First-principles data

Mg3GeSe4 in I4/mmm, No. 139 | HSE06 hybrid DFT | calculated E_g^dir 0.97 eV